DFT results

At the r2SCAN+rVV10 level, BaGa2I6 in R3 shows a ΔEf of -1.03 eV per atom.

According to r2SCAN's bands fitted to HSE06's (with spin-orbit coupling), IGZO (ZnInGaO4) in R3m has an electronic band gap used (HSE06 hybrid functional, spin-orbit effects included) of 2.98 eV.

At the r2SCAN+rVV10 level, Pd2In3 in P-3m1 shows a net transport spin polarization along the majority-spin direction of 0.00 %, a Fermi velocity (RMS average) of 9.85 10⁵ m/s, a smallest principal value of the plasma frequency tensor of 4.82 eV, a resistivity × mean free path (ρλ) of 14.8 10⁻¹⁶ Ω m², a resistivity–mean free path product along the most favorable axis of 13.1 10⁻¹⁶ Ω m² and a resistivity–mean free path product along the least favorable axis of 19.6 10⁻¹⁶ Ω m².

At the r2SCAN meta-GGA level, PrRu2SiC in Cmcm shows a mass density of 8.08 g/cm^3, a signed distance to the hull of all other phases (positive above) of -42 meV/atom and an electronic density of states at the Fermi level N(EF) of 0.48 per eV per atom.

At the strained cells' levels (r2SCAN, without spin-orbit coupling) level, CaZn2Te3 in Cc shows a conduction-band deformation potential of 3.8 eV.

At the r2SCAN+rVV10 level, Cd4Te2SeS in I-42m shows a cell volume per atom of 30.4 A^3/atom.

At the HSE06 hybrid DFT level, CuCd2InS4 in I-42m shows a computed Eg (direct) of 1.50 eV.

At the PBE0 level, Ca2Hf7O16 in R-3 shows a ΔEf of -3.58 eV per atom.